Computed values

1. Ti6NbMoGe4 (C2/m): DFT-PBEsol lowest ω_opt(Γ) (< 0 if imaginary) 100.7 cm^-1
2. NiSnO3 (R-3), -0.75% uniaxial strain along [11-20]: PET-OMat-S (machine-learned potential) lowest ω_opt(Γ) (< 0 if imaginary) 138.0 cm^-1
3. ZrRuFeSn (F-43m), uniaxial strain ∥ [110]: +0.8%: DFT-PBEsol lowest ω_opt(Γ) (< 0 if imaginary) 190.6 cm^-1
4. BaRhSbO6 (P312): DFT-PBEsol lowest ω_opt(Γ) (< 0 if imaginary) 88.75 cm^-1
5. ordered Cd0.5Hg0.5Se (R3m): PET-OMAD-S (machine-learned potential) lowest ω_opt(Γ) (< 0 if imaginary) 19.29 cm^-1
6. 4H-silver, +1% (0001) biaxial strain: DFT-HSE06 lowest ω_opt(Γ) (< 0 if imaginary) 45.83 cm^-1
7. ordered Sc4ZrZn0.5Hg0.5 (I4/mmm), uniaxial strain ∥ [110]: -2%: DFT-r2SCAN lowest ω_opt(Γ) (< 0 if imaginary) 60.85 cm^-1
8. ordered In0.8Ga0.2As0.6Sb0.4 (R3m), 1.5 GPa: DFT-r2SCAN lowest ω_opt(Γ) (< 0 if imaginary) 26.95 cm^-1
9. hexagonal diamond Si (P63/mmc), -1.5% biaxial strain in the (0001) plane: DFT-r2SCAN lowest ω_opt(Γ) (< 0 if imaginary) 109.5 cm^-1, average κL at 300 K 129.8 W/mK, κL (⊥ c, 300 K) 135.2 W/mK, lattice thermal conductivity κL along c at 300 K 119.0 W/mK, direction-averaged lattice contribution to the thermal conductivity at 300 K with every element isotopically pure 137.0 W/mK [expt.: unstrained Si (diamond cubic, Fd-3m): thermal conductivity = 150 W/(m K) (300 K); unstrained Si (diamond, Fd-3m): thermal conductivity = 1.5 W/(cm K)]
10. Ca2BN2Cl (R-3m): PET-OMAD-S (machine-learned potential) lowest ω_opt(Γ) (< 0 if imaginary) 69.56 cm^-1, average κL at 300 K 7.057 W/mK, κL (⊥ c, 300 K) 8.240 W/mK, lattice thermal conductivity κL along c at 300 K 4.692 W/mK, direction-averaged lattice contribution to the thermal conductivity at 300 K with every element isotopically pure 7.284 W/mK
11. TiGeO4 (I-4m2), +1% biaxial strain in the (001) plane: DFT-PBEsol lowest ω_opt(Γ) (< 0 if imaginary) 181.5 cm^-1, average κL at 300 K 18.87 W/mK, κL (⊥ c, 300 K) 20.57 W/mK, lattice thermal conductivity κL along c at 300 K 15.46 W/mK, direction-averaged lattice contribution to the thermal conductivity at 300 K with every element isotopically pure 19.15 W/mK
12. In3Al2N3As2 (R3m), 1.5 GPa: DFT-r2SCAN lowest ω_opt(Γ) (< 0 if imaginary) 29.07 cm^-1
13. Nb4Rh4Sn3Sb (P-43m), +1% (111) biaxial strain: PET-OMat-S (machine-learned potential) lowest ω_opt(Γ) (< 0 if imaginary) 91.93 cm^-1
14. Be3CdTe4 (P-43m): DFT-r2SCAN lowest ω_opt(Γ) (< 0 if imaginary) 65.95 cm^-1, average κL at 300 K 10.99 W/mK, direction-averaged lattice contribution to the thermal conductivity at 300 K with every element isotopically pure 11.62 W/mK
15. In4S2Te3Se (P1), +2% biaxial strain in the (010) plane, other dimensions held: DFT-HSE06 lowest ω_opt(Γ) (< 0 if imaginary) 36.08 cm^-1
16. ordered Hf1.5Ti0.5Pb (Fmm2): DFT-HSE06 lowest ω_opt(Γ) (< 0 if imaginary) -54.47 cm^-1